First-principles data

With DFT (PBEsol), we obtain for spinel LiTi2S4 (remark: doubtful) an electronic density of states near the Fermi level (within about 0.4 eV) of 0.483 states/eV per atom.